thermal ALD of Mo on Mo(321) from MoF6, then Si2H6, doses: 10 Pa for 2 s then 100 Pa for 10 s, with 5 s purges by a mean-field microkinetic model on optB88-vdW//rev-vdW-DF2 (worse than guessing on published processes) (remark: this model missed its lab check; every site acts as a step edge in the model; some by-products' volatility is assumed; self-limited growth) => net Mo growth per cycle at 100 °C 4.4 atoms/nm², net Mo growth per cycle at 200 °C 9.4 atoms/nm², net Mo growth per cycle at 300 °C 9.2 atoms/nm², net Mo growth per cycle at 400 °C 9.2 atoms/nm²